LAK run on Y3LuGaB3 [Cm] (remark: doubtful: it includes the strain energy of another functional's geometry) finished: mixing enthalpy with respect to Cm Y3LuB4 and Cm Y3LuGa4 = 201.3 meV per atom